Within DFT-r2SCAN, an O vacancy with 2 N in place of 2 O beside it near the interface of amorphous HfO2 on amorphous In2O3 (1.0 Å into the amorphous HfO2 from interface 1) (remark: one site in one model; one charge is only metastable; involves a charge at which two N have bonded as N2 or its anion; the defect moves or rebonds away from this site; includes a wider rearrangement of the stack; the same calculation in HSE06 missed its lab check) is found to have a +3/+2 CTL referenced to the VBM of amorphous In$_2$O$_3$ of 1.39 eV, a +2/+1 CTL referenced to the VBM of amorphous In$_2$O$_3$ of 2.96 eV and a +2/0 CTL referenced to the VBM of amorphous In$_2$O$_3$ of 2.26 eV.